Crystal, Symmetry, Functional, Result
TlIBr₂, "R3̄m, #166", r2SCAN+rVV10, volume 44 Å³/atom
DyPtGe (dysprosium platinum germanide), "Pnma, #62", DFT (r2SCAN), germanium 4p occupation number per atom 3.0; barycentre of the filled part of the Ge 4p band referenced to the Fermi energy -3.32 eV
Re₃Se₄Cl, "P1̄, #2", r2SCAN+rVV10, Pugh's ductility index (B/G) 1.62; longitudinal elastic wave velocity (v_l) 2.80 km s⁻¹; shear sound velocity 1.63 km s⁻¹; Debye sound velocity v_D 1.81 km s⁻¹; Debye temp. 191 K; κ_min 0.43 W m⁻¹ K⁻¹
C₁₆H₄N₄Cl₄, "P1̄, #2", r2SCAN+rVV10, elastic modulus c11 26.2 GPa; elastic modulus c12 9.6 GPa; elastic modulus c13 9.1 GPa; elastic modulus c22 42.2 GPa; elastic modulus c23 19.4 GPa; elastic modulus c33 16.5 GPa
Cu8Fe2O5(PO4)4, C2/m, r2SCAN+U, copper 3d occupation number per atom 9.2; Cu 3d-band center vs. VBM (occupied states) -3.58 eV; iron 3d occupation number per atom 5.6; Fe 3d-band center vs. VBM (occupied states) -6.66 eV; phosphorus 3p occupation number per atom 1.0; P 3p-band center vs. VBM (occupied states) -6.25 eV
Rb₂MnBr₃Cl, "Ama2, #40", r2SCAN+U+rVV10 shifted to the HSE06 gap, n_a(589 nm) 1.71; index of refraction for b-polarized light (589 nm) 1.69; RI at 589 nm (along c) 1.70
Al2Se2S, I41md, r2SCAN+rVV10 shifted to the HSE06 gap, direct absorption onset at α = 1 μm⁻¹ 4.08 eV; calculated optical absorption onset relative to E_g 0.57 eV; direct absorption onset at α = 10 μm⁻¹ 4.91 eV; coefficient of direct absorption for 589 nm light 0.00 per μm; ideal solar conversion efficiency of a 0.5 micron thick PV cell without phonon-assisted absorption 0.2 %
MgBr₂·H₂O, "Pnma, #62", r2SCAN+rVV10, E_form -1.4 eV atom⁻¹
Fe-Co-Pt compound Fe₂CoPt₅, "Pbam, #55", DFT (r2SCAN), B_0 236 GPa
MgHfPd4Zn2, P4/mmm, DFT (r2SCAN), Re ε_r at 633 nm wavelength -2.2; imaginary permittivity ε″ at 633 nm 13
Sc4Ni2In5, P2/m, DFT (r2SCAN), CIELAB lightness L* 77; a* value 2; CIE b* 3; CIELAB chroma C* 4
Ti2NbNi, P4/mmm, DFT (r2SCAN), E_form -0.2 eV atom⁻¹